Formula  Space group  Case  expt.  Theory  Remark  Result
Ga5P3As2  Imm2, #44  -  -  PET-MAD-S 1.6+D3(BJ) (machine-learned potential)  -  E_f -0.48 eV per atom
Nb2CuC  R-3m  -  -  GGA-PBEsol  -  Debye temperature derived from elastic moduli 473.1 K
Pt3Ni2Au  P4/mmm, #123  -  -  PBEsol+SOC  -  electronic DOS in a window of about ±0.2 eV centered on the Fermi energy 1.329 states/eV per atom; largest local magnetic moment (spin contribution) 0.585 μB; maximum absolute local orbital moment 0.073 μB
wurtzite CdS  P63mc  -  band gap = 2.4 eV (bulk)  r2SCAN+D3(BJ)-ATM  -  calculated band-gap energy 1.66 eV
SrCoO6Cl  P312, #149  -  -  HSE06  -  E_f -0.73 eV per atom
Fr2MoOI5  I4mm, #107  uniaxial strain ε = -4.5% along [110]  -  r2SCANh  not the ground state  V/N 43.6 Å3/atom
ZrRu2Ge  Fm-3m, #225  -  -  LDA  -  V/N 14.7 Å3/atom
Cs2SrCdCl6  Fm-3m, #225  -  -  GGA-PBEsol  -  shear modulus (VRH average) 11.65 GPa; Hill Young's modulus EH 30.76 GPa; C11 55.98 GPa; C12 14.74 GPa; C44 7.79 GPa